Formula; Space group; Case; Theory; Result
AgAuSe; C2/m; 197Au Mössbauer spectrum; r²SCAN; "ΔEQ(Au) -3.81 mm/s; electric field gradient Vzz at Au -35.7 ×10²¹ V/m²; EFG asymmetry parameter η at the Au site 0.19"
Cu₃Ga₄IrLa₂; P4̄m2, #115; 193Ir Mössbauer spectrum; r²SCAN; "ΔEQ(Ir) -0.31 mm/s; electric field gradient Vzz at Ir -2.04 ×10²¹ V/m²; EFG asymmetry parameter η at the Ir site 0.00"
gold monosulfide; C2/c, #15; 197Au Mössbauer spectrum; r²SCAN; "ΔEQ(Au) -3.71 mm/s; electric field gradient Vzz at Au -31.6 ×10²¹ V/m²; EFG asymmetry parameter η at the Au site 0.82"
Nb4AuC2; Cmcm; 197Au Mössbauer spectrum; r²SCAN; "ΔEQ(Au) 1.60 mm/s; electric field gradient Vzz at Au 14.8 ×10²¹ V/m²; EFG asymmetry parameter η at the Au site 0.33"
Au₆CuSiSr₂; R3̄m, #166; 197Au Mössbauer spectrum; r²SCAN; "ΔEQ(Au) -2.84 mm/s; electric field gradient Vzz at Au -26.6 ×10²¹ V/m²; EFG asymmetry parameter η at the Au site 0.17"
AuIn₂La₃MgPt₂; Amm2, #38; 197Au Mössbauer spectrum; r²SCAN; "ΔEQ(Au) -0.85 mm/s; electric field gradient Vzz at Au -7.86 ×10²¹ V/m²; EFG asymmetry parameter η at the Au site 0.29"
AuBa₂; C2/m, #12; 197Au Mössbauer spectrum; r2SCAN+rVV10; "ΔEQ(Au) -0.78 mm/s; electric field gradient Vzz at Au -7.19 ×10²¹ V/m²; EFG asymmetry parameter η at the Au site 0.42"
TlAuPaTe4; P21/m; 197Au Mössbauer spectrum; r2SCAN+rVV10; "ΔEQ(Au) -2.09 mm/s; electric field gradient Vzz at Au -18.0 ×10²¹ V/m²; EFG asymmetry parameter η at the Au site 0.77"
Ir2HfAl; I4/mmm; 193Ir Mössbauer spectrum; r²SCAN; "ΔEQ(Ir) 1.61 mm/s; electric field gradient Vzz at Ir 10.4 ×10²¹ V/m²; EFG asymmetry parameter η at the Ir site 0.00"
NiCu9Au2; P-1; 197Au Mössbauer spectrum; r²SCAN; "ΔEQ(Au) 0.79 mm/s; electric field gradient Vzz at Au 7.36 ×10²¹ V/m²; EFG asymmetry parameter η at the Au site 0.18"
Au₂Ca₈Pt; C2/m, #12; 197Au Mössbauer spectrum; r²SCAN; "ΔEQ(Au) -1.54 mm/s; electric field gradient Vzz at Au -13.9 ×10²¹ V/m²; EFG asymmetry parameter η at the Au site 0.54"
Sc6AuC4; Cmcm; 197Au Mössbauer spectrum; r²SCAN; "ΔEQ(Au) 3.07 mm/s; electric field gradient Vzz at Au 26.5 ×10²¹ V/m²; EFG asymmetry parameter η at the Au site 0.76"
Au₂CaSn; P6₃/mmc, #194; 197Au Mössbauer spectrum; r²SCAN; "ΔEQ(Au) -0.26 mm/s; electric field gradient Vzz at Au -2.45 ×10²¹ V/m²; EFG asymmetry parameter η at the Au site 0.00"
AuRh₂Sn₄; R3̄m, #166; 197Au Mössbauer spectrum; r²SCAN; "ΔEQ(Au) -3.14 mm/s; electric field gradient Vzz at Au -29.6 ×10²¹ V/m²; EFG asymmetry parameter η at the Au site 0.00"
AuCs₃Sn₄; Pmmn, #59; 197Au Mössbauer spectrum; r²SCAN; "ΔEQ(Au) -4.36 mm/s; electric field gradient Vzz at Au -41.0 ×10²¹ V/m²; EFG asymmetry parameter η at the Au site 0.12"
CrIr₂Ni₂; Immm, #71; 193Ir Mössbauer spectrum; r²SCAN; "ΔEQ(Ir) -1.20 mm/s; electric field gradient Vzz at Ir -7.42 ×10²¹ V/m²; EFG asymmetry parameter η at the Ir site 0.55"
RhIr2Al8; Immm; 193Ir Mössbauer spectrum; r²SCAN; "ΔEQ(Ir) -1.91 mm/s; electric field gradient Vzz at Ir -11.0 ×10²¹ V/m²; EFG asymmetry parameter η at the Ir site 0.89"
CrIr₂Rh₆; C2/m, #12; 193Ir Mössbauer spectrum; r²SCAN; "ΔEQ(Ir) 0.64 mm/s; electric field gradient Vzz at Ir 4.13 ×10²¹ V/m²; EFG asymmetry parameter η at the Ir site 0.02"
IrPt3Si4; Pm; 193Ir Mössbauer spectrum; r²SCAN; "ΔEQ(Ir) -1.16 mm/s; electric field gradient Vzz at Ir -7.47 ×10²¹ V/m²; EFG asymmetry parameter η at the Ir site 0.24"
Ni3AuAs8; R-3; 197Au Mössbauer spectrum; r²SCAN; "ΔEQ(Au) -0.08 mm/s; electric field gradient Vzz at Au -0.71 ×10²¹ V/m²; EFG asymmetry parameter η at the Au site 0.00"
AuPdY₂; P2₁/m, #11; 197Au Mössbauer spectrum; r²SCAN; "ΔEQ(Au) -1.93 mm/s; electric field gradient Vzz at Au -16.8 ×10²¹ V/m²; EFG asymmetry parameter η at the Au site 0.73"
Al₃AuSc₂; R3̄m, #166; 197Au Mössbauer spectrum; r²SCAN; "ΔEQ(Au) 0.76 mm/s; electric field gradient Vzz at Au 7.16 ×10²¹ V/m²; EFG asymmetry parameter η at the Au site 0.00"
Y3Ir2Ga9; Immm; 193Ir Mössbauer spectrum; r²SCAN; "ΔEQ(Ir) -1.29 mm/s; electric field gradient Vzz at Ir -7.81 ×10²¹ V/m²; EFG asymmetry parameter η at the Ir site 0.67"
AuGaSe2; Cc; 197Au Mössbauer spectrum; r2SCAN+rVV10; "ΔEQ(Au) -4.36 mm/s; electric field gradient Vzz at Au -40.9 ×10²¹ V/m²; EFG asymmetry parameter η at the Au site 0.19"
F₈Hg₂Ir; C2/m, #12; 193Ir Mössbauer spectrum; r²SCAN; "ΔEQ(Ir) -6.67 mm/s; electric field gradient Vzz at Ir -41.6 ×10²¹ V/m²; EFG asymmetry parameter η at the Ir site 0.49"
SrIrSi; P213; 193Ir Mössbauer spectrum; r²SCAN; "ΔEQ(Ir) 4.00 mm/s; electric field gradient Vzz at Ir 25.9 ×10²¹ V/m²; EFG asymmetry parameter η at the Ir site 0.00"
MgZrIr2; P4/mmm; 193Ir Mössbauer spectrum; r²SCAN; "ΔEQ(Ir) 2.38 mm/s; electric field gradient Vzz at Ir 14.7 ×10²¹ V/m²; EFG asymmetry parameter η at the Ir site 0.57"
Cu4AuZn4; I4/mmm; 197Au Mössbauer spectrum; r²SCAN; "ΔEQ(Au) -0.35 mm/s; electric field gradient Vzz at Au -3.28 ×10²¹ V/m²; EFG asymmetry parameter η at the Au site 0.00"
GaIr₂Sc; P4/mmm, #123; 193Ir Mössbauer spectrum; r²SCAN; "ΔEQ(Ir) -2.25 mm/s; electric field gradient Vzz at Ir -14.6 ×10²¹ V/m²; EFG asymmetry parameter η at the Ir site 0.00"
RbAuF6; R-3; 197Au Mössbauer spectrum; r²SCAN; "ΔEQ(Au) 0.05 mm/s; electric field gradient Vzz at Au 0.48 ×10²¹ V/m²; EFG asymmetry parameter η at the Au site 0.00"
Ba8Ir2Au; C2/m; 193Ir Mössbauer spectrum; r²SCAN; "ΔEQ(Ir) -1.77 mm/s; electric field gradient Vzz at Ir -11.3 ×10²¹ V/m²; EFG asymmetry parameter η at the Ir site 0.33"
Ag₃AuSr₄; Pmm2, #25; 197Au Mössbauer spectrum; r²SCAN; "ΔEQ(Au) 1.35 mm/s; electric field gradient Vzz at Au 11.7 ×10²¹ V/m²; EFG asymmetry parameter η at the Au site 0.74"